Calculated properties

## hexagonal cadmium zinc sulfide Cd<sub>2</sub>ZnS<sub>3</sub> (P6<sub>3</sub>mc)
HSE06 results
remark: doubtful: it includes the strain energy of another functional's geometry
formation energy per atom: -0.78 eV/atom

## A15 Nb<sub>3</sub>Au
r2SCAN results
formation energy per atom: -0.13 eV/atom

## monoclinic LuAsS<sub>2</sub> (Cm)
PBEsol results
formation energy per atom: -1.25 eV/atom

## hexagonal potassium phosphide K<sub>3</sub>P (P6<sub>3</sub>/mmc)
LDA results
formation energy per atom: -0.29 eV/atom

## tetragonal calcium lanthanum sulfide CaLaS<sub>2</sub> (P4/mmm)
vdW-DF3-opt2 results
formation energy per atom: -2.31 eV/atom

## tetragonal Y<sub>2</sub>ZnIn intermetallic (P4/mmm)
HSE06 results
formation energy per atom: -0.52 eV/atom

## monoclinic scandium gallium silicide Sc<sub>4</sub>Ga<sub>5</sub>Si<sub>3</sub> (Cm)
PBEsol results
formation energy per atom: -0.50 eV/atom

## Y4AlGaSi4 (C2/m)
PBEsol results
formation energy per atom: -0.79 eV/atom

## TiNbMoP3 (R3)
TM results
remark: doubtful: it includes the strain energy of another functional's geometry
formation energy per atom: -1.00 eV/atom

## tetragonal beryllium zinc tin arsenide BeZnSn<sub>2</sub>As<sub>4</sub> (I-42m)
HSE06 results
formation energy per atom: -0.26 eV/atom

## tetragonal barium gallium oxide Ba<sub>3</sub>Ga<sub>2</sub>O<sub>6</sub> (I4/mmm)
HSE06 results
remark: doubtful: it includes the strain energy of another functional's geometry
formation energy per atom: -2.36 eV/atom

## tetragonal Li<sub>2</sub>AgAsS<sub>4</sub> (I-42m)
HSE06 results
remark: doubtful: it includes the strain energy of another functional's geometry
formation energy per atom: -0.67 eV/atom